Q: What does HSE06 give for BaPdO₂ (Cmcm, No. 63)?
A: The theoretical E_gap is 3.41 eV.

Task: estimate the r2SCAN+U result for LiNi2FeO4 (Imma) (remark: the magnetic order is undecided).
Answer: maximum local moment m_max 3.93 μ_B, μ_0M_s 0.81 T and ferromagnetic stabilization energy relative to the lowest competing magnetic order -98 meV per magnetic atom

Q: What does r2SCAN give for LaSc3Al4 (P4/mmm)?
A: The volumetric mass density is 3.75 g/cm³, the decomposition energy ΔEd (compound minus competing phases) is 34 meV atom⁻¹, the energy of cohesion is 4.23 eV/atom and the N(EF) is 0.42 per eV per atom.

Task: estimate the r2SCAN result for SrCu₃Te₃ (R3m, No. 160).
Answer: magnetic moment 0.00 μ_B/atom

Task: estimate the r2SCAN result for BaMgF₄ (Cmc2₁, No. 36).
Answer: electronic part of the relative permittivity (εel) 2.25

Q: What does PBE give for Cs₃In₄Bi₄ (I4/mmm, No. 139)?
A: The magnetic moment is 0.00 μ_B/atom.

Q: What does HSE06 give for CuIn₂Te₃Br (P1, No. 1)?
A: The theoretical E_gap is 1.57 eV.

Q: What does HSE06 with spin-orbit coupling give for NaAuTe (Pnma)?
A: The difference between the direct and fundamental band gaps (HSE06+SOC) is 0.15 eV and the SOC-induced band gap narrowing (HSE06) is 0.11 eV.